Simulation summary

ionizing electron–In(SiH3) collision yielding SiH3⁺ + In + 2e in the gas phase by PBE0-D3(BJ)//ωB97X-D3(BJ) (remark: not checked against measurements) => thermochemical threshold energy at 0 K 10.25 eV
process e⁻ + In(CF3)2 → In(CF3) + CF3⁻ (dissociative attachment, gas phase) by r²SCAN-D4//ωB97X-D3(BJ) (remark: not checked against measurements) => thermochemical threshold energy at 0 K -0.59 eV
electron ionization of gaseous InH3(AsH3) with neutral loss of InH3 to leave AsH3⁺ and 2 free electrons by B2GP-PLYP-D3(BJ)//ωB97X-D3(BJ) (remark: not checked against measurements) => thermochemical threshold energy at 0 K 10.03 eV
gas-phase electron-impact dissociative ionization Nb(SiH3)F4 + e⁻ → F⁺ + Nb(SiH3)F3 + 2e⁻ by r²SCAN-D4//ωB97X-D3(BJ) (remark: not checked against measurements) => thermochemical threshold energy at 0 K 22.94 eV
SnF2(OH)⁻ + OH channel of dissociative attachment to SnF2(OH)2 in the gas phase by CCSD(T)//ωB97X-D3(BJ) (remark: not checked against measurements) => thermochemical threshold energy at 0 K 0.04 eV
dissociative electron attachment to gas-phase PtCl3 yielding Cl⁻ and PtCl2 by ωB97M-V//ωB97X-D3(BJ) (remark: not checked against measurements) => thermochemical threshold energy at 0 K -1.75 eV
gas-phase dissociative ionization e⁻ + c-C4F8O → C4F7O (SMILES F[C]1OC(F)(F)C(F)(F)C1(F)F) + F⁺ + 2 e⁻, parent molecule: octafluorotetrahydrofuran by ωB97M-V//ωB97X-D3(BJ) => thermochemical threshold energy at 0 K 22.65 eV
gas-phase electron-impact dissociative ionization e + SbF4 → SbF3⁺ + F + 2e by B2GP-PLYP-D3(BJ)//ωB97X-D3(BJ) (remark: not checked against measurements) => thermochemical threshold energy at 0 K 13.59 eV